Computed values

| compound | symmetry | system | theory | remark | result |
|---|---|---|---|---|---|
| gaseous PCl2(NEt2) | - | name: dichloro(diethylamino)phosphine | ωB97X-D3(BJ) | - | zero-point energy correction 3.942 eV |
| *MoO(OH)Cl2 + *H → *MoOCl2 + *H2O on Mo(110) | - | - | harmonic transition-state theory on optB88-vdW//rev-vdW-DF2 | the same calculation in rev-vdW-DF2 missed its lab check on barriers; the saddle is only one stage's, and another may be higher; DFT didn't follow the whole path; further bonds break past the saddle | log10 k_fwd (s⁻¹ per site, unit coverages) at 200 °C -3.1; log10 k_fwd (s⁻¹ per site, unit coverages) at 300 °C -0.1; log10 k_fwd (s⁻¹ per site, unit coverages) at 400 °C 1.9; log10 of the backward rate constant in site⁻¹ s⁻¹ at 300 °C and unit coverages 9.3 |
| bixbyite In2O3 | - | Cr_In center, In site with O coordination number 6 and average bond distance 2.19 Å, supercell moment 1 μB for charge +2, 2 μB for charge +1 | DFT (r2SCAN) | such energies were too low in their lab check | vertical transition energy for radiative electron capture, initial charge state +2 0.29 eV |
| gaseous WF5 | - | - | ωB97X-D3(BJ) | - | dipole moment μ 0.72 D |
| cubic Rh | Fm-3m | free-standing wire, 1.21 nm across and running along [100],, 32-atom repeat unit | PBEsol on rescaled r2SCAN geometries | functionals differ widely on its moments | max. site magnetic moment 0.00 μ_B |
| alpha-Al2O3 | - | Ag_Al center, chemical potentials referenced to the elemental phases | r2SCAN with HSE06 band edges | not checked against measurements | defect formation energy at mid-gap 9.21 eV; equilibrium charge state for a mid-gap Fermi level -2 e |
| SiCl2N(CH3)2* → N(CH3)2* + SiCl2* reaction on silicon-terminated MnP-type RhSi(011) (axes b < a < c) | - | - | r2SCAN+rVV10//rev-vdW-DF2 | the same calculation in rev-vdW-DF2 missed its lab check | activation barrier relative to the adsorbed reactant 0.53 eV |
| oxidative addition reaction CuCl + CH3OH → CuH(CH3O)Cl in the gas phase | - | - | ωB97M-V//ωB97X-D3(BJ) | - | Eckart tunneling coefficient at the highest-lying TS of the triplet channel at 100 °C 4.5; Eckart tunneling coefficient at the highest-lying TS of the triplet channel at 200 °C 2.4; Eckart tunneling coefficient at the highest-lying TS of the triplet channel at 300 °C 1.8; Eckart tunneling coefficient at the highest-lying TS of the triplet channel at 400 °C 1.5 |
| individual Pt atom on the (111) surface of Ir | - | - | DFT-PBEsol | the same calculation in r2SCAN+rVV10 missed its lab check on barriers | activation energy for adatom hopping along the easiest direction 0.270 eV |
| 3C-SiC | - | Ga_Si center, minimum-energy configuration at every charge state | DD-r2SCAN | not checked against measurements | relaxation volume in charge state -1 with the Fermi level at the valence band maximum 4.5 Å^3; charge-state -1 relaxation volume, Fermi level pinned to the conduction band edge 4.8 Å^3; formation energy shift per percent of tensile biaxial (001) strain, q = -1, at E_F = E_V -89 meV/%; strain coefficient of the formation energy for uniaxial stress along [110], tension positive, charge state q = -1, E_F = VBM -47 meV/% |
| hexagonal La2O3 | P-3m1 | Hf migration by the vacancy mechanism, path: the lowest for long-range travel within one plane, on La's site, paired with a vacancy of La, charge -2 | DFT (r2SCAN) | a rival form or path lies close; not checked against measurements | ΔV_m (> 0 if the migration barrier rises under compression) 15.5 Å^3; strain derivative of the migration barrier for biaxial strain in the (001) plane (tensile positive) -178 meV/%; min. dE_m/dε over orientations (uniaxial stress ∥ [100], tensile ε > 0) -138 meV/%; max. dE_m/dε over orientations (uniaxial stress ∥ [100], tensile ε > 0) 143 meV/% |
| the gas-phase dissociative electron attachment e⁻ + PtO → Pt + O⁻ | - | - | r2SCAN-D4//ωB97X-D3(BJ) | not checked against measurements; includes a large, rough spin-orbit shift; a ground state's spin is unsure | reaction threshold energy from thermochemistry at 0 K 3.13 eV |